First-principles data

LAK on r²SCAN geometries predicts that an O atom (bonded to 1 In and 3 Zn; 3.04 Å from the defect) at an O vacancy (charge 0; the missing O was bonded to 1 In, 2 Ga and 1 Zn; nearest metals In at 1.2 Å, Ga at 1.7 Å, Ga at 2.3 Å, Zn at 2.6 Å and In at 3.6 Å) in amorphous InGaZnO4 (cooled at 270 K/ps) (remark: such values missed their lab check; a learned potential made the glass) has a quadrupole coupling C_Q of ¹⁷O of -2.19 MHz.